First-principles data

Q: What does RPBE give for a substitutional Y atom (Y_{Ni}) in fcc Ni (remark: this method missed its lab check)?
A: The trace of the relaxation volume tensor is 14.4 Å³, the slope of the defect formation energy versus biaxial strain in the (111) plane (tensile positive) is -228 meV/% and the formation energy change per unit tensile strain under [100] uniaxial stress is -46 meV/%.

Task: estimate the DFT (r2SCAN) result for Si on the Ni site (Si_{Ni}) in nickel silicide NiSi (No. 62).
Answer: point-defect relaxation volume from a 192-site supercell calculation 6.3 Å³, minimum interatomic distance between the defect atom and Si 2.39 angstrom and QTAIM charge of the Si defect atom 0.15 e

Task: estimate the hybrid DFT (HSE06) result for a pair made of a substitutional Ge atom and a substitutional N atom (Ge_{Si}–N_{Si}) in Si-I (in its lowest form at each charge).
Answer: relaxation volume for q = +1, EF at the VBM -22.3 Å³, V_rel (q = +1, EF = CBM) -25.2 Å³, dE_f/dε_∥ ((001) biaxial strain, tension positive, charge state +1, EF = E_VBM) 172 meV/%, strain derivative of the defect formation energy for uniaxial stress along [110] (tensile strain positive), charge state +1, EF at the VBM, minimum over defect orientations 72 meV/% and maximum strain derivative of the defect formation energy over orientations, uniaxial tension along [110], charge state +1, Fermi level at the VBM 89 meV/%

Task: estimate the DFT-PBEsol result for Si on Y's site next to a vacancy of Y in cubic Y2O3 (Ia-3) (in the lowest form on its migration path) (remark: a rival form or path lies close; not checked against measurements).
Answer: relaxation volume for q = -2, EF at the VBM 1.9 Å³ and V_rel (q = -2, EF = CBM) -6.3 Å³

Q: What does DFT (r2SCAN) give for a pair made of a F-for-O substitution and a N-for-O substitution (F_{O}–N_{O}) in monoclinic HfO2 (No. 14) (in its lowest form at each charge) (remark: the pair may not be bound; not checked against measurements)?
A: The relaxation volume for q = +3, EF at the VBM is 3.5 Å³ and the V_rel (q = +3, EF = CBM) is 6.1 Å³.

Q: What does DFT (r2SCAN) give for a missing Rh atom (v_{Rh}) in rhodium silicide RhSi (No. 198)?
A: The point-defect relaxation volume from a 216-site supercell calculation is -3.3 Å³ and the shortest vacancy–Si distance is 2.41 angstrom.

Task: estimate the DFT-PBEsol result for interstitial H in zinc-blende SiGe (F-43m) (an ordered alloy, in the lowest form on its migration path) (remark: not checked against measurements).
Answer: relaxation volume for q = -1, EF at the VBM 0.4 Å³ and V_rel (q = -1, EF = CBM) 3.5 Å³

Task: estimate the RPBE result for an Y-for-Al substitution (Y_{Al}) in B2 RuAl (remark: not checked against measurements).
Answer: trace of the relaxation volume tensor 12.9 Å³, slope of the defect formation energy versus biaxial strain in the (001) plane (tensile positive) -166 meV/% and formation energy change per unit tensile strain under [100] uniaxial stress -56 meV/%

Task: estimate the DFT (r2SCAN) result for the Br interstitial (Br_{i}) in Mo (No. 229) (most stable site, Br next to 5 Mo, host Mo displaced off the lattice sites) (remark: rough, from a coarse k-mesh).
Answer: trace of the relaxation volume tensor 24.8 Å³

Q: What does hybrid DFT (HSE06) give for a pair made of C on the Si site and a F-for-C substitution (C_{Si}–F_{C}) in 4H-SiC (in its lowest form at each charge) (remark: not checked against measurements)?
A: The relaxation volume for q = +2, EF at the VBM is -3.8 Å³, the V_rel (q = +2, EF = CBM) is -3.0 Å³, the dE_f/dε_∥ ((001) biaxial strain, tension positive, charge state +2, EF = E_VBM) is -6 meV/%, the strain derivative of the defect formation energy for uniaxial stress along [100] (tensile strain positive), charge state +2, EF at the VBM, minimum over defect orientations is -57 meV/% and the maximum strain derivative of the defect formation energy over orientations, uniaxial tension along [100], charge state +2, Fermi level at the VBM is 106 meV/%.

Q: What does hybrid DFT (HSE06) give for a F-for-O substitution (F_{O}) in zircon-type HfSiO4 (in its lowest form at each charge) (remark: a doubtful state; not checked against measurements)?
A: The relaxation volume for q = -1, EF at the VBM is 5.0 Å³, the V_rel (q = -1, EF = CBM) is 1.1 Å³, the dE_f/dε_∥ ((001) biaxial strain, tension positive, charge state -1, EF = E_VBM) is -2 meV/%, the strain derivative of the defect formation energy for uniaxial stress along [100] (tensile strain positive), charge state -1, EF at the VBM, minimum over defect orientations is -19 meV/% and the maximum strain derivative of the defect formation energy over orientations, uniaxial tension along [100], charge state -1, Fermi level at the VBM is 17 meV/%.

Task: estimate the DD-r2SCAN result for a Mg-for-Al substitution (Mg_{Al}) in α-Al2O3 (in its lowest form at each charge) (remark: not checked against measurements).
Answer: relaxation volume for q = -1, EF at the VBM 4.5 Å³, V_rel (q = -1, EF = CBM) -3.6 Å³, dE_f/dε_∥ ((001) biaxial strain, tension positive, charge state -1, EF = E_VBM) -215 meV/% and dE_f/dε (uniaxial stress ∥ [100], tensile ε > 0, q = -1, EF = E_VBM) -76 meV/%

Task: estimate the DFT (r2SCAN) result for a pair made of an O-for-N substitution and a missing N atom (O_{N}–v_{N}) in w-AlN (in its lowest form at each charge) (remark: not checked against measurements).
Answer: relaxation volume for q = -1, EF at the VBM 1.8 Å³, V_rel (q = -1, EF = CBM) -5.0 Å³, dE_f/dε_∥ ((001) biaxial strain, tension positive, charge state -1, EF = E_VBM) 0 meV/%, strain derivative of the defect formation energy for uniaxial stress along [100] (tensile strain positive), charge state -1, EF at the VBM, minimum over defect orientations -40 meV/% and maximum strain derivative of the defect formation energy over orientations, uniaxial tension along [100], charge state -1, Fermi level at the VBM 20 meV/%

Q: What does DFT (r2SCAN) give for the Rh interstitial (Rh_{i}) in cobalt silicide CoSi2 (No. 225)?
A: The point-defect relaxation volume from a 192-site supercell calculation is 9.1 Å³, the minimum interatomic distance between the defect atom and Si is 2.46 angstrom and the QTAIM charge of the Rh defect atom is -0.81 e.

Task: estimate the hybrid DFT (HSE06) result for the Na interstitial (Na_{i}) in CuAu-I ordered InGaAs2 (No. 115) (an ordered alloy, in the lowest form on its migration path) (remark: a rival form or path lies close; not checked against measurements).
Answer: relaxation volume for q = +1, EF at the VBM 17.0 Å³ and V_rel (q = +1, EF = CBM) 33.7 Å³

Task: estimate the DFT (r2SCAN) result for interstitial Lu in Al3Lu (Pm-3m) (in an open site, not as a dumbbell, lowest such form found).
Answer: point-defect relaxation volume from a 108-site supercell calculation 44.3 Å³ and Q_Bader(Lu_i) 0.95 e

Task: estimate the DFT (r2SCAN) result for Ti on the Si site (Ti_{Si}) in titanium silicide TiSi2 (No. 63) (site of multiplicity 4 and symmetry m2m, lowest such form found).
Answer: point-defect relaxation volume from a 108-site supercell calculation 6.4 Å³ and Bader charge on the Ti antisite 0.94 e

Q: What does DFT (r2SCAN) give for the Cr interstitial (Cr_{i}) in wurtzite ZnO (No. 186) (in the lowest form on its migration path) (remark: not checked against measurements)?
A: The relaxation volume for q = +3, EF at the VBM is 17.4 Å³ and the V_rel (q = +3, EF = CBM) is 22.3 Å³.

Task: estimate the DFT (r2SCAN) result for the Rh interstitial (Rh_{i}) in wurtzite GaN (No. 186) (in its lowest form at each charge) (remark: not checked against measurements).
Answer: relaxation volume ΔV_rel of the 0 charge state 20.6 Å³, dE_f/dε for biaxial strain in the (001) plane, tension positive, q = 0 -393 meV/%, dE_f/dε for uniaxial stress ∥ [100] (ε > 0 in tension, q = 0, min. over orientations) -158 meV/% and strain sensitivity of the defect formation energy under [100] uniaxial tensile stress, signed maximum over orientations (q = 0) -114 meV/%

Task: estimate the DD-r2SCAN result for Fe on Si's site in alpha-quartz SiO2 (P3221) (in its lowest form at each charge) (remark: not checked against measurements).
Answer: relaxation volume ΔV_rel of the 0 charge state 6.7 Å³

Task: estimate the DFT (r2SCAN) result for Ti on Mo's site in Mo3Al (Pm-3n).
Answer: point-defect relaxation volume from a 216-site supercell calculation 0.7 Å³, minimum interatomic distance between the defect atom and Mo 2.47 angstrom and QTAIM charge of the Ti defect atom 1.15 e

Q: What does DFT (r2SCAN) give for a vanadium-for-Ni substitution in B2 NiAl (remark: not checked against measurements)?
A: The trace of the relaxation volume tensor is 6.6 Å³, the m_loc (solute) is 2.0 Bohr magnetons, the change in total magnetic moment due to the defect is 2.9 Bohr magnetons, the slope of the defect formation energy versus biaxial strain in the (001) plane (tensile positive) is -53 meV/% and the formation energy change per unit tensile strain under [100] uniaxial stress is -16 meV/%.

Q: What does hybrid DFT (HSE06) give for a Sb-for-Hf substitution (Sb_{Hf}) in hafnium zirconium oxide HfZrO4 (No. 7) (an ordered alloy, in its lowest form at each charge) (remark: not checked against measurements)?
A: The relaxation volume for q = -1, EF at the VBM is 9.5 Å³, the V_rel (q = -1, EF = CBM) is 7.8 Å³, the dE_f/dε_∥ ((001) biaxial strain, tension positive, charge state -1, EF = E_VBM) is -199 meV/% and the dE_f/dε (uniaxial stress ∥ [100], tensile ε > 0, q = -1, EF = E_VBM) is -46 meV/%.

Q: What does DD-r2SCAN give for a pair made of a C-for-O substitution and a Ti-for-Ga substitution (C_{O}–Ti_{Ga}) in beta-Ga2O3 (No. 12) (in its lowest form at each charge) (remark: the pair may not be bound; not checked against measurements)?
A: The relaxation volume for q = +3, EF at the VBM is 8.2 Å³, the V_rel (q = +3, EF = CBM) is 29.7 Å³, the dE_f/dε_∥ ((001) biaxial strain, tension positive, charge state +3, EF = E_VBM) is -33 meV/% and the dE_f/dε (uniaxial stress ∥ [100], tensile ε > 0, q = +3, EF = E_VBM) is 54 meV/%.

Task: estimate the DFT (r2SCAN) result for a Cl-for-Si substitution (Cl_{Si}) in molybdenum silicide Mo5Si3 (No. 140) (the 4a Si site) (remark: another form has nearly the same energy).
Answer: point-defect relaxation volume from a 192-site supercell calculation 2.3 Å³, minimum interatomic distance between the defect atom and Si 2.58 angstrom and QTAIM charge of the Cl defect atom -0.95 e

Q: What does DFT (r2SCAN) give for the H interstitial (H_{i}) in titanium aluminum carbide Ti2AlC (No. 194) (another low site, H next to 3 Ti and 3 Al and 1 C, 2.07 Å from the nearest ideal Ti site) (remark: rough, from a coarse k-mesh)?
A: The trace of the relaxation volume tensor is -1.7 Å³.

Task: estimate the DFT (r2SCAN) result for Re on the Al site (Re_{Al}) in Re2Al intermetallic (No. 139).
Answer: point-defect relaxation volume from a 96-site supercell calculation 1.4 Å³ and Bader charge on the Re antisite -0.23 e

Task: estimate the RPBE result for the Al–vacancy pair (Al_{Ir}–v_{Ir}) in face-centered cubic Ir (in the lowest form on its migration path) (remark: the same calculation in PBEsol missed its lab check).
Answer: trace of the relaxation volume tensor -5.6 Å³

Task: estimate the DFT (r2SCAN) result for a Sn-for-Ti substitution (Sn_{Ti}) in rock-salt TiC (No. 225) (remark: not checked against measurements).
Answer: trace of the relaxation volume tensor 6.4 Å³, slope of the defect formation energy versus biaxial strain in the (001) plane (tensile positive) -159 meV/% and formation energy change per unit tensile strain under [100] uniaxial stress -64 meV/%

Task: estimate the RPBE result for a W-for-Mo substitution (W_{Mo}) in alpha-MoSi2 (remark: not checked against measurements).
Answer: trace of the relaxation volume tensor 0.3 Å³, slope of the defect formation energy versus biaxial strain in the (001) plane (tensile positive) -9 meV/% and formation energy change per unit tensile strain under [100] uniaxial stress -4 meV/%

Task: estimate the DFT-PBEsol result for a pair made of an Al-for-In substitution and a missing In atom (Al_{In}–v_{In}) in zinc-blende InP (in the lowest form on its migration path) (remark: the same calculation in r2SCAN missed its lab check).
Answer: relaxation volume for q = -3, EF at the VBM -37.1 Å³ and V_rel (q = -3, EF = CBM) -75.7 Å³

Task: estimate the DD-r2SCAN result for the H interstitial (H_{i}) in C (No. 227) (in its lowest form at each charge).
Answer: relaxation volume ΔV_rel of the 0 charge state 4.9 Å³, dE_f/dε for biaxial strain in the (001) plane, tension positive, q = 0 -256 meV/%, dE_f/dε for uniaxial stress ∥ [110] (ε > 0 in tension, q = 0, min. over orientations) -237 meV/% and strain sensitivity of the defect formation energy under [110] uniaxial tensile stress, signed maximum over orientations (q = 0) -17 meV/%